At the LDA+SOC level, the (10-10) surface of CrRh5 [P-62m] (4.0 Å film) shows a workfunction of 4.82 eV.